Simulation summary

## electron-induced breakup of a free OCH2CF3 molecule into structurally rearranged CF3CH2⁺, a neutral oxygen atom and 2 outgoing electrons, parent molecule: 2,2,2-trifluoroethoxyl radical
r2SCAN-D4//ωB97X-D3(BJ) results
remark: not checked against measurements
0 K thermochemical limit for the reaction: 12.95 eV

## a-InGaO (In:Ga = 1:1), O atom (bonded to 1 In and 2 Ga; 2.75 Å from the defect) at interstitial H (charge -1; as H on metal; nearest metals Ga at 1.7 Å, Ga at 2.2 Å, In at 2.3 Å, In at 2.9 Å and Ga at 3.1 Å)
r²SCAN results
remark: such values missed their lab check; a learned potential made the glass; usually not the lowest form at this charge; includes a lasting rearrangement of the glass
C_Q (e²qQ/h) of ¹⁷O: 5.46 MHz
electric field gradient asymmetry parameter: 0.36

## O-covered Mo(110) (0.50 ML, threefold sites, 2×1), C atom (in C8H8O2Ru; bonded to 2 H and 2 C; one of 2 alike) of reacted tricarbonyl(1,3-cyclohexadiene)ruthenium (split into C8H8O2Ru (on Mo and O) and CO (on Mo)), surface concentration Γ = 0.89 nm⁻²
PBEsol ΔSCF on r2SCAN+rVV10 geometries results
remark: its lab check passed, but had no case like this; other products may be lower
C 1s binding energy (referenced to the Fermi level, calibrated to one measured line): 284.38 eV

## Pca2_1 HfO2 (001) slab in vacuum (6 cation layers), polar axis c, 1×2 cell, with 2 × (OH⁻ added on the positive face and H⁺ added on the negative face), doped with 1 Ta for Hf and 1 N for O per 52 Å² cell, dopants in the outermost cation layer at the polarization's positive face
r2SCAN+rVV10 results
remark: not checked against measurements; includes a lasting rearrangement of the host
solution energy (taking up monoclinic TaON and giving off monoclinic HfO2): -0.716 eV per Ta

## one Ir atom on free-standing graphene with a six-atom hole (one ring) whose 6 rim atoms each carry one F
rev-vdW-DF2 on r2SCAN+rVV10 geometries results
remark: not checked against measurements; a trap on the path costs more to leave; the highest hop lies on one face, not in the crossing
cross-layer diffusion barrier starting at the landing site: 1.54 eV

## methyl-terminated OSG (SiCOH) with Me/Si = 1.0 (Si22C22O33H66 cell), one H2O molecule
transition-state theory on r2SCAN on r2SCAN+rVV10 geometries results
remark: not checked against measurements; the glass is a bond-switching model; may hold only below about 10^4 Pa; uncertain by an order of magnitude or more; a real film may be far more permeable; in some cells a lower path may be missing
common logarithm of the infinite-dilution permeability in mol m⁻¹ s⁻¹ Pa⁻¹ at T = 25 °C (median of 5 supercells): -16.1

## surface-fluorinated β-Ga2O3(010), 11.6 F nm⁻², ligand transfer F* + AlCl(CH3)2 → Cl* + AlF(CH3)2, which hands Cl to a top Ga atom (originally bonded to 3 F and 2 O; already with 2 Cl in place of as many F), 1.37 nm^2 surface supercell
r2SCAN+rVV10 results
remark: the surface is metastable, as it has a lower form
interatomic Cl-Ga distance in the activated complex (bond made by the reaction): 2.33 Å
interatomic Al-F distance in the activated complex (bond made by the reaction): 1.77 Å
r(Al-Cl) at the TS, bond broken: 2.73 Å
lower-bound estimate of the imaginary harmonic frequency at the transition state: 154 cm^-1

## removal of one neutral iodine atom from gaseous ReI5⁻ to leave ReI4⁻
ωB97M-V//ωB97X-D3(BJ) results
remark: not checked against measurements; far from the other functionals
dissociation energy at 0 K: 1.62 eV

## YB2C2 (P4/mbm), r2SCAN structure
HSE06 + Boltzmann transport with a constant mean free path results
remark: not checked against measurements
[ρ(B) − ρ(0)]/ρ(0) (orbital, B ⊥ J, mean of three axes, Bλ = 100 T nm): 0.52 %
[ρ(B) − ρ(0)]/ρ(0) (orbital, B ⊥ J, mean of three axes, Bλ = 1000 T nm): 18 %
longitudinal orbital magnetoresistance Δρ/ρ at Bℓ = 100 T nm, averaged over three axes: 0.19 %
longitudinal orbital magnetoresistance Δρ/ρ at Bℓ = 1000 T nm, averaged over three axes: 7.1 %

## pair of neutral Nb and Ba atoms in vacuum, lowest electronic state found, unrestricted calculation
scalar-relativistic r2SCAN results
excess of α over β electrons at an interatomic distance of 0.9 Å: 1
excess of α over β electrons at an interatomic distance of 1 Å: 1
excess of α over β electrons at an interatomic distance of 1.1 Å: 1
excess of α over β electrons at an interatomic distance of 1.2 Å: 3
excess of α over β electrons at an interatomic distance of 1.3 Å: 3
excess of α over β electrons at an interatomic distance of 1.4 Å: 3

## NbI4 on Si-terminated NbSi2(10-12)
detailed balance with unit sticking on RPBE//rev-vdW-DF2 results
remark: the same calculation in rev-vdW-DF2 missed its lab check on binding energies; the surface itself rearranges
log10 of the desorption rate constant in s⁻¹ at 200 °C: -2.9
log10 of the desorption rate constant in s⁻¹ at 300 °C: 0.8
log10 of the desorption rate constant in s⁻¹ at 400 °C: 3.4

## third transition state in the aqueous cleavage of the Ge-N bond of Ge(OH)3-NH2 (a cluster model of the oxidised surface of a nitride of Ge) by acid hydrolysis with H3O⁺, 3 further explicit waters, etchant at 1 mol/L, associative path; at this point: Ge-N breaks
ωB97M-V/SMD//B3LYP-D4 results
bond order (Wiberg) of the Ge–N linkage to the departing fragment: 0.07
partial charge on the central Ge from IAO population analysis: 1.79 e
IAO partial charge of the leaving nitrogen atom: -0.86 e

## pair of neutral Be and Cu atoms in vacuum, energetically lowest electronic state obtained
scalar-relativistic r2SCAN results
HOMO level at 0.1 Å separation: -5.79 eV
HOMO level at 0.125 Å separation: -5.73 eV
HOMO level at 0.15 Å separation: -5.64 eV
HOMO level at 0.2 Å separation: -5.42 eV
HOMO level at 0.25 Å separation: -5.27 eV
HOMO level at 0.3 Å separation: -5.20 eV

## H-covered InP(110) at a coverage of 16.3 H atoms/nm², starting from the clean surface, reaction H(g) → H(surface), 1.47 nm^2 surface supercell
HSE06//r2SCAN+rVV10 results
remark: r2SCAN+rVV10 missed its lab check on metals; a rebuilt layer, which a real surface needn't reach
avg. reaction energy, zero to current coverage: -2.27 eV

## reaction Ni(tmeda)Cl2(g) + 4 SiH3Cl(g) → NiSi(s) + tmeda(g) + 3 SiCl2(g) + 6 H2(g), tmeda: tetramethylethylenediamine
optB88-vdW//rev-vdW-DF2 results
remark: this method missed its lab check, putting depositions too far uphill
reaction energy from total electronic energies: 2.19 eV
Gibbs free energy change at 200 °C for gaseous reactants and products each at 1 bar: -1.40 eV
Gibbs free energy change at 300 °C for gaseous reactants and products each at 1 bar: -2.05 eV
Gibbs free energy change at 400 °C for gaseous reactants and products each at 1 bar: -2.71 eV

## the gas-phase ion-pair formation e⁻ + ZrCp2Cl2 → ZrCpCl2⁺ + Cp⁻ + e⁻
ωB97M-V//ωB97X-D3(BJ) results
remark: not checked against measurements
0 K thermochemical limit for the reaction: 8.88 eV